Calculated properties

* CH adsorbed on Pt(111), 1.29 nm² cell: r2SCAN+rVV10//rev-vdW-DF2 E_form per adsorbate (mean, 0.8 nm⁻², reference states CH4(g), H2(g)) 0.53 eV, E_form per adsorbate (mean, 2.3 nm⁻², reference states CH4(g), H2(g)) 0.60 eV, E_form per adsorbate (mean, 4.7 nm⁻², reference states CH4(g), H2(g)) 0.79 eV, E_form per adsorbate (mean, 7.0 nm⁻², reference states CH4(g), H2(g)) 1.03 eV, E_form per adsorbate (mean, 14.8 nm⁻², reference states CH4(g), H2(g)) 1.62 eV
* Mn on W's site in free-standing monolayer 2H-WSe2: r2SCAN+rVV10+SOC (remark: such values missed their lab check) (+1/0) CTL above the VBM 0.12 eV, (+1/0) CTL below the CBM 1.30 eV, (+1/0) transition level referenced to vacuum -4.97 eV, (0/−1) CTL above the VBM 0.98 eV, (0/−1) CTL below the CBM 0.43 eV, (0/-1) transition level referenced to vacuum -4.11 eV
* monoclinic HfO2 [P21/c], Cr on Hf's site, charge +1, spin 1/2, about C1 symmetry, nucleus: O with 1 Cr at 2.08 Å and 3 Hf at 2.17 to 2.44 Å, 2.08 Å from the atom with the most spin: r2SCAN on HSE06 geometries ¹⁷O C_Q -3.34 MHz, net spin within the atom's Voronoi cell -0.003 electrons
* zincblende GeSi, Pd_Ge defect: G0W0 from r2SCAN + r2SCAN relaxation energies (remark: less sure for a partly filled d or f shell; a charge may not be stable; not converged with the cell's size; not checked against measurements) (−1/−2) CTL above the VBM 1.15 eV
* Ru (ruthenium) [P63/mmc, no. 194], adsorbed F* on the (0001) facet, unreconstructed, with the A step (close-packed, with a square microfacet), on the vicinal (01-19) surface with terraces 10.5 Å wide on average, between A and B steps in turn, one F per 8.1 Å of step: r2SCAN+rVV10 on rescaled PBEsol geometries (remark: not checked against measurements) E_terrace − E_step (total energies at the most stable site of each kind, positive if the step is preferred) 0.53 eV, step energy change Δβ per unit length (F moved from terrace to step) -65 meV/Å, log₁₀ of the step/terrace Boltzmann population ratio per site at 25 °C (lowest-energy site of each, dilute limit) 8.9, log₁₀ of the step/terrace Boltzmann population ratio per site at 200 °C (lowest-energy site of each, dilute limit) 5.6, log₁₀ of the step/terrace Boltzmann population ratio per site at 400 °C (lowest-energy site of each, dilute limit) 3.9
* a-GaZnO (Ga:Zn = 1:5), Zn atom (bonded to 5 O; 3.84 Å from the defect) at interstitial H (charge -1; as H on metal; nearest metals Zn at 1.6 Å, Zn at 1.8 Å, Zn at 1.9 Å, Zn at 3.3 Å and Zn at 3.4 Å): HSE06 on r2SCAN geometries (remark: such values missed their lab check; a learned potential made the glass; usually not the lowest form at this charge) ⁶⁷Zn quadrupolar coupling constant C_Q -16.9 MHz
* α-cristobalite SiO2 (101) with silanol number α_OH = 4.9 nm⁻² (single silanols), Cl atom (in BCl3HHfO2; bonded to Hf; one of 3 alike) of the adsorbed product of the step B-O-H* + HfCl4 → B-O-HfCl3* + HCl (earlier: BCl3 binds at O-H and loses Cl as HCl, then H2O replaces the grafted group's Cl with OH, releasing HCl (twice)), coverage 0.61 per nm²: HSE06 ΔSCF on r2SCAN+rVV10 geometries (remark: its lab check passed, but had no case like this; the product may have lower forms) Cl 2p3/2 core-electron binding energy (CEBE) from the adsorbate-free substrate's vacuum level on a scale anchored to one measured line 204.46 eV
* Zn substituting for Ni at the Σ3 (112)[1-10] symmetric tilt grain boundary in CsCl-type NiAl, 1.24 solute atoms per nm²: LAK + Landauer transport (remark: the same calculation in r2SCAN missed its lab check on pure metals' clean boundaries; may not be converged) ΔRA relative to the clean boundary 0.020 fΩ m², area-specific resistance 0.326 fΩ m², average reflection probability R 25.4 %, specific Landauer conductance (per unit area) 0.7799 ×10¹⁵ S/m²
* gaseous ScCl, name: scandium monochloride: PBE0-D3(BJ)//ωB97X-D3(BJ) (remark: not checked against measurements; a ground state's spin is unsure) adiabatic ionization energy 6.42 eV, vertical electron affinity 1.04 eV, electron affinity E(optimized neutral) − E(optimized anion) 1.14 eV
* gas-phase dissociation InMe2(NC4H8)⁺ → InMe2 + NC4H8⁺ (rearranged), ligand: pyrrolidino: ωB97M-V//ωB97X-D3(BJ) (remark: not checked against measurements) dissociation energy D_0 1.12 eV
* H in place of one Ir atom 4.4 Å below the Ir(111) surface, H sits at the side of the vacancy, whose formation is included: RPBE on rescaled rev-vdW-DF2 geometries (remark: the same calculation in rev-vdW-DF2 missed its lab check on pure metals) substitution energy (H taken from gaseous ½ H2, Ir returned to solid Ir) 2.02 eV
* wurtzite Ga0.75Sc0.25N with 33.3% Al on the cation sublattice, stress-free, one quasi-random Ga20Al16Sc12N48 cell: r2SCAN+rVV10 average Bader charge of Ga 1.64 e, average Bader charge of Al 2.50 e, average Bader charge of Sc 1.89 e, average Bader charge of N -1.99 e